Simulation summary

| Compound | Symmetry | System | Method | Spin-up minus spin-down electron count in the atom's Voronoi cell [electrons] |
|---|---|---|---|---|
| 4H-CSi | - | Cl_C-N_C complex, 4H polytype, charge +1, spin 1/2, on the hexagonal site of C and the hexagonal site of C, about C1 symmetry, nucleus: Si with 4 C at 1.88 to 1.90 Å and 1 Si at 2.64 Å, 2.64 Å from the atom with the most spin | r²SCAN on HSE06 geometries | 0.055 |
| monoclinic HfO2 | P21/c, #14 | La_Hf-Sn_Hf complex, charge 0, spin 1/2, about C1 symmetry, nucleus: Hf with 7 O at 2.03 to 2.21 Å, 2.18 Å from the atom with the most spin | r²SCAN on HSE06 geometries | -0.006 |